Computed values

* a-In–Ga–Zn–O with cation ratio In:Ga:Zn = 3:2:1, In atom (bonded to 5 O; 3.88 Å from the defect) at an O vacancy holding one H (charge -1; as H on metal; the missing O was bonded to 2 In and 2 Ga; nearest metals Ga at 1.6 Å, In at 2.1 Å, Ga at 2.2 Å, In at 2.8 Å and Zn at 3.4 Å): r²SCAN (remark: not checked against measurements; a learned potential made the glass; it may ionize in a larger cell; metals trap two of the electrons, and in HSE06 such forms are almost never as stable as charge +1; without the cell's charged background, about 0.2 eV higher per unit of positive charge; with the core hole its sign may differ) In 1s XPS binding energy shift (initial-state approximation) referenced to the mean of all In sites in the defect-free film -0.24 eV, initial-state In 1s core-level shift (CLS) from the same atom's binding energy in the pristine structure -0.10 eV
* indium zinc oxide (amorphous, 1 In per 1 Zn), In atom (neighbours O at 2.04, 2.04, 2.10, 2.20 and 2.59 Å; nearest metal Zn at 3.00 Å; 2.74 Å from the defect) at an O vacancy (charge +2; the missing O was bonded to 4 In; nearest metals In at 2.6 Å, In at 2.7 Å, In at 2.7 Å, In at 2.8 Å and Zn at 3.4 Å): r²SCAN (remark: not checked against measurements; a learned potential made the glass; includes a lasting rearrangement of the glass; without the cell's charged background, about 0.2 eV higher per unit of positive charge; with the core hole its sign may differ) In 1s XPS binding energy shift (initial-state approximation) referenced to the mean of all In sites in the defect-free film 0.48 eV, initial-state In 1s core-level shift (CLS) from the same atom's binding energy in the pristine structure 0.49 eV
* amorphous In-Ga oxide (In:Ga = 3:1), In atom (bonded to 6 O; to 5 O without the defect; 3.76 Å from the defect) at an O vacancy with one H 2.3 Å away (charge -1; as H on metal; the missing O was bonded to 3 In; the metals nearest to the vacant site are In at 1.3 Å, In at 2.0 Å, In at 2.5 Å, In at 3.7 Å and In at 3.8 Å): r²SCAN (remark: not checked against measurements; a learned potential made the glass; the structure isn't a minimum in HSE06; it may ionize in a larger cell; metals trap two of the electrons, and in HSE06 such forms are almost never as stable as charge +1; without the cell's charged background, about 0.2 eV higher per unit of positive charge; with the core hole its sign may differ) In 1s XPS binding energy shift (initial-state approximation) referenced to the mean of all In sites in the defect-free film -0.09 eV, initial-state In 1s core-level shift (CLS) from the same atom's binding energy in the pristine structure -0.14 eV
* indium zinc oxide (amorphous, 2 In per 1 Zn), In atom (bonded to 5 O; 2.63 Å from the defect) at two interstitial H from a split H2 (charge 0; as one H on metal and a hydroxyl; the metals nearest to either H are Zn at 1.7 Å, In at 2.1 Å, In at 2.6 Å, In at 2.8 Å and In at 2.9 Å): r²SCAN (remark: not checked against measurements; a learned potential made the glass; with the core hole its sign may differ) In 1s XPS binding energy shift (initial-state approximation) referenced to the mean of all In sites in the defect-free film 0.41 eV, initial-state In 1s core-level shift (CLS) from the same atom's binding energy in the pristine structure 0.46 eV